DFT-r2SCAN run on Ra7H12Cl2 in P-6 finished: volume per atom = 22.0 Å3/atom
evGW0 from r²SCAN run on Cs3Ta2As4O12Cl in P-1 finished: minimum direct band gap (evGW0) = 5.71 eV
RPBE run on Fe4BeGeB2 in I4/mcm, (001)-oriented surface, slab: large finished: COOH adsorption energy using the revised PBE functional of Hammer, Hansen and Nørskov = -0.83 eV, HCOO adsorption energy using the revised PBE functional of Hammer, Hansen and Nørskov = -0.82 eV, COOH adsorption energy minus HCOO adsorption energy using the RPBE functional = -0.01 eV
DFT-r2SCAN run on Dy2Pt2O7 in Imma finished: volume per atom = 11.9 Å3/atom
r²SCAN+U run on CuCrO4 in Cmcm finished: calculated band-gap energy = 1.75 eV
HSE06 (on a learned potential's structures, which DFT didn't relax again where its forces were small, with any size correction from that potential's own relaxations, and in HSE06's lattice) run on Si39C41 in P-4, ion: Cu, by: interstitial, directions: 1 (remark: here with no correction for the supercell's size) finished: HSE06 diffusion barrier for interstitial copper along the most favourable path = 0.86 eV
r²SCAN+U+rVV10 run on TlGd2CuO4 in P21/m finished: magnetic moment per atom = 0.00 μB/atom
r²SCAN+rVV10 run on SrPb2Bi in P4/mmm, (112)-oriented surface finished: work function = 3.42 eV
DFT-r2SCAN run on KZr10O2N9 in R3m finished: ρ = 6.72 g cm⁻³, E_compound − E_competing phases = 21 meV per atom, crystal binding energy relative to isolated atoms = 6.92 eV per atom, D(E_F) = 0.19 per eV per atom
HSEsol run on K40Cu7AsO16Se8 in Imm2 finished: calculated band-gap energy = 1.01 eV
DFT-r2SCAN run on HfO2 in Pbcn, (021)-oriented surface finished: γ_surf = 1.61 J m⁻²
DFT-r2SCAN run on Y5Pd3 in P63/mcm finished: ρ = 6.50 g cm⁻³, E_compound − E_competing phases = 35 meV per atom, crystal binding energy relative to isolated atoms = 4.78 eV per atom, D(E_F) = 0.84 per eV per atom
DFT-HSE06 run on MgVO2 in R-3m finished: calculated minimum direct band gap = 3.46 eV, ρ = 4.65 g cm⁻³, E_compound − E_competing phases = -7 meV per atom
r²SCAN+rVV10 run on CaSnTe2 in Fd-3m finished: calculated minimum direct band gap = 1.82 eV
r²SCAN+rVV10 run on ilmenite NaSbO3 finished: incompressibility = 89 GPa
r²SCAN+rVV10 run on LiNbSeS in P63mc finished: ρ = 5.21 g cm⁻³, E_compound − E_competing phases = 7 meV per atom, crystal binding energy relative to isolated atoms = 4.92 eV per atom